First-principles data

At the DFT-PBE level, Te substituting for Cl in tetragonal LaOCl (P4/nmm) (1 in 8) shows a cell length a of 4.118 Å, a lattice parameter c of 7.400 Å, an average distance from the impurity site to the 18 nearest atoms of 3.667 Å and a relative change in mean atomic volume of 5.339 %. At the DFT-PBEsol level, the point defect V_In (q = 0) in Sn2InCuP4 (I-4, No. 82) (32 atoms per supercell) shows an average outward displacement of the defect's nearest neighbors of -0.296 Å and a displacement d_max of the most displaced host atom of 0.303 Å. According to DFT-PBE, ordered Hf0.5Ti0.5N (P4/mmm, No. 123) has a mean density of states in a window of roughly ±0.4 eV centred on EF of 0.407 states/eV per atom. According to DFT-PBEsol, the point defect O_N in MoHfN2 (P-6m2, No. 187) (1 in every 18 substituted) has a cell length a of 2.932 Å, a lattice parameter c of 5.766 Å, an average distance from the impurity site to the 6 nearest atoms of 2.248 Å and a relative change in mean atomic volume of 0.205 %. At the DFT-PBE level, a neutral O vacancy (site 3 of 5) in TaNbO5 (Pm) (28-atom cell, from the pure elements) shows a defect formation energy of 5.37 eV. At the vdW-DF-C09 level, a neutral Sn vacancy (site 3 of 3) in SiSn (Imm2) (30-atom cell, Si-rich) (remark: doubtful: it includes the strain energy of another functional's geometry) shows a defect formation energy of 1.70 eV. At the MACE-MPA-0+D3(BJ) (machine-learned potential) level, Sn2TiS4Se2 (Cm, No. 8) shows an E_form of -0.75 eV/atom. At the HSE06@PBE level, Te2GeO6(010) surface (P21/c, No. 14) (10.3-Å-thick slab) shows an electron affinity of 3.91 eV.